Computed values

[GGA-PBE] ordered Mg0.75Zn0.25Te (P-43m, no. 215): mass density = 4.055 g cm⁻³, ⟨dNN⟩ = 2.744 angstrom, lattice parameter a = 6.428 angstrom, average distance d_avg from Mg to the 4 nearest atoms = 2.811 angstrom, average distance d_avg from Zn to the 4 nearest atoms = 2.704 angstrom
[GGA-PBE] defect chalcopyrite ZnGa2Te4 (I-4, no. 82): mass density = 5.370 g cm⁻³, ⟨dNN⟩ = 2.676 angstrom, lattice parameter a = 6.066 angstrom, unit-cell edge length c = 12.02 angstrom, average distance d_avg from Ga to the 4 nearest atoms = 2.675 angstrom; vs experimental value: density = 5.67 g/cm³ (defect chalcopyrite, structure assignment uncertain), a = 5.937 Å (thiogallate)
[GGA-PBE] Ag2P2TeS5 (Cm, no. 8): mass density = 3.600 g cm⁻³, ⟨dNN⟩ = 2.199 angstrom, lattice parameter a = 11.08 angstrom, unit cell dimension b = 7.534 angstrom, unit-cell edge length c = 7.824 angstrom, lattice angle β of the conventional cell = 127.0 degrees
[PBE+D3(BJ)] Sb8Te3Se2S7 (Pm, no. 6): mass density = 5.538 g cm⁻³, ⟨dNN⟩ = 2.620 angstrom, lattice parameter a = 11.11 angstrom, unit cell dimension b = 3.960 angstrom, unit-cell edge length c = 11.86 angstrom, lattice angle β of the conventional cell = 90.64 degrees